Simulation summary

the gas-phase reaction TiCp(NMe2)3 + H2 → TiH(NMe2)3 + CpH was studied in PBE0-D3(BJ) (remark: not checked against measurements), where its ΔH_rxn at 298 K equals 136.6 kJ/mol and its reaction entropy at 298 K and 1 bar equals 69 J/(mol K).
gas-phase silyl group transfer between RhH(CO)4 and SiH4 producing Rh(SiH3)(CO)4 and H2 was studied in r2SCAN-D4//ωB97X-D3(BJ) (remark: not checked against measurements), where its ΔrH(298 K) equals -35.0 kJ/mol.
the gas-phase reaction GeCl3(OiPr) → GeHCl3 + Me2CO was studied in r2SCAN-D4//PBE0-D3(BJ) (remark: not checked against measurements), where its ΔH_rxn at 298 K equals 86.7 kJ/mol.
Within r2SCAN-D4//PBE0-D3(BJ), the gas-phase reaction Zr(NMe2)3(NEt2) → ZrH(NMe2)3 + EtN=CHMe (remark: not checked against measurements) is found to have a ΔH_rxn at 298 K of 172.1 kJ/mol.
Within PBE0-D3(BJ)//ωB97X-D3(BJ), gas-phase silyl group transfer between SiH3N(CH3)2 and SiH2Cl2 producing SiH3SiHCl2 and HN(CH3)2 (remark: not checked against measurements) is found to have a ΔrH(298 K) of 36.1 kJ/mol.
the exchange reaction SiH(CH3)3(g) + AlH3(g) → SiH2(CH3)2(g) + AlH2(CH3)(g) was studied in PBE0-D3(BJ)//ωB97X-D3(BJ) (remark: not checked against measurements), where its ΔrH(298 K) equals 0.3 kJ/mol.
the gas-phase reaction V(NtBu)(NMe2)3 → V(NtBu)H(NMe2)2 + MeN=CH2 was studied in CCSD(T)//PBE0-D3(BJ) (remark: not checked against measurements), where its ΔH_rxn at 298 K equals 177.3 kJ/mol.
the gas-phase reaction CrO2Cl2 + H2O → CrO2Cl(OH) + HCl was studied in ωB97M(2)//PBE0-D3(BJ) (remark: not checked against measurements), where its ΔH_rxn at 298 K equals 28.8 kJ/mol.
the gas-phase reaction Ni(MeCp)2 + H2 → Ni(MeCp)H + MeCpH was studied in ωB97M(2)//PBE0-D3(BJ) (remark: not checked against measurements), where its ΔH_rxn at 298 K equals 186.6 kJ/mol.
Within PBE0-D3(BJ), the gas-phase reaction BMe3 + HF → BMe2F + CH4 is found to have a ΔH_rxn at 298 K of -144.0 kJ/mol and a reaction entropy at 298 K and 1 bar of -5 J/(mol K).
the gas-phase abstraction reaction of H atoms with WCl5 to give WCl4 and HCl was studied in PW6B95-D3(BJ)//ωB97X-D3(BJ) (remark: the same calculation in ωB97M-V missed its lab check on transition metals' reaction enthalpies; strong spin-orbit coupling is left out), where its ΔrH(298 K) equals -168.0 kJ/mol.
Within r2SCAN-D4//ωB97X-D3(BJ), the gas-phase insertion MoH2Cp2 + SiF2 → MoH(SiHF2)Cp2 (remark: the same calculation in ωB97M-V missed its lab check on transition metals' reaction enthalpies) is found to have a ΔrH(298 K) of -207.8 kJ/mol.
the gas-phase reaction Rh(acac)(cod) → Rh(CH3)(cod) + CH3C(O)CHCO (acac: acetylacetonate, cod: 1,5-cyclooctadiene) was studied in ωB97M(2)//PBE0-D3(BJ) (remark: not checked against measurements), where its ΔrH(298 K) equals 313.5 kJ/mol.
Within r2SCAN-D4//ωB97X-D3(BJ), the gas-phase addition of HCl to MoO2F2 to form MoO(OH)ClF2 (remark: not checked against measurements) is found to have a ΔrH(298 K) of -38.2 kJ/mol.
Within r2SCAN-D4//ωB97X-D3(BJ), gas-phase silyl group transfer between SiH2I2 and SiH4 producing SiH3SiH2I and HI (remark: not checked against measurements) is found to have a ΔrH(298 K) of 71.6 kJ/mol.
the gas-phase reaction Rh(hfac)(chd) + H2 → RhH(chd) + Hhfac (chd: 1,3-cyclohexadiene, hfac: hexafluoroacetylacetonato) was studied in ωB97M-V//PBE0-D3(BJ) (remark: not checked against measurements), where its ΔH_rxn at 298 K equals 195.1 kJ/mol, its reaction Gibbs free energy at 298 K and 1 bar equals 170 kJ/mol, its reaction Gibbs free energy at 500 K and 1 bar equals 151 kJ/mol and its reaction Gibbs free energy at 700 K and 1 bar equals 133 kJ/mol.
the exchange reaction RhCl(CO)2(g) + Si2H6(g) → RhH(CO)2(g) + SiH3SiH2Cl(g) was studied in PW6B95-D3(BJ)//ωB97X-D3(BJ) (remark: not checked against measurements), where its ΔrH(298 K) equals -1.6 kJ/mol.
the gas-phase reaction Ru(Me-amd)2(CO)2 → Ru(Me-amd)(CO)2 + Me-amd (Me-amd: N,N'-dimethylacetamidinate) was studied in ωB97M(2)//PBE0-D3(BJ) (remark: not checked against measurements), where its ΔrH(298 K) equals 330.5 kJ/mol.
the gas-phase reaction Pt(CH3)3Cp → Pt(CH3)Cp + C2H6 was studied in rev-vdW-DF2//PBE0-D3(BJ) (remark: not checked against measurements; a ground state's spin is unsure), where its ΔrH(298 K) equals 85.7 kJ/mol.
the gas-phase reaction Rh(Me-amd)(CO)2 + H2 → RhH(CO)2 + HMe-amd (Me-amd: N,N'-dimethylacetamidinato) was studied in CCSD(T)//PBE0-D3(BJ) (remark: not checked against measurements), where its ΔH_rxn at 298 K equals 138.0 kJ/mol.
the gas-phase reaction cyclo[C(CH(CH3)2)CH2CH2CH(CH3)CH2CH] → cyclo[C(CH(CH3)2)CHCH2CH(CH3)CHCH] + H2 was studied in optB88-vdW//PBE0-D3(BJ) (remark: not checked against measurements), where its ΔrH(298 K) equals 97.5 kJ/mol.
the gas-phase reaction HN(CH3)2 + cyclo[OSiH2OSiH2OSiH2] → CH3N(CH3)SiH2OSiH2OSiH2OH (second reactant: a molecular model of a siloxane ring of three Si; surface modeled: silica) was studied in PW6B95-D3(BJ)//ωB97X-D3(BJ) (remark: not checked against measurements), where its ΔrH(298 K) equals 19.0 kJ/mol.
Within rev-vdW-DF2//PBE0-D3(BJ), the gas-phase reaction Ir(cod)Cp → IrCp + cod (cod: 1,5-cyclooctadiene) (remark: not checked against measurements) is found to have a ΔrH(298 K) of 496.0 kJ/mol.
Within CCSD(T)//ωB97X-D3(BJ), the gas-phase reaction HfCpCl3 + Si(NH2)4 → Hf(NHSi(NH2)3)Cl3 + CpH (second reactant: a molecular model of an amino group; surface modeled: silicon nitride) (remark: not checked against measurements; the pair has a much lower bound form, so the molecule may stay on the site instead; the new group bends back onto the metal, which a surface may not allow) is found to have a ΔrH(298 K) of 10.9 kJ/mol.